crystal & symmetry & case & method & workfunction [eV] \\
\hline
Ta₄MnC₃ & P6₃/mmc & (101̄2) surface plane & r2SCAN & 3.78 \\
Mn₃Al & I4/mmm & (111) surface plane & r2SCAN & 4.24 \\